crystal & space group & case & theory & calculated band gap [eV] \\
\hline
MgCdZn$_2$Sn$_2$O$_8$ & C2/m & - & HSE06@PBE & 2.14 \\
Sn$_2$S$_3$Se & Cm & 2D sheet, 2L & r2SCAN+D3(BJ) & 1.36 \\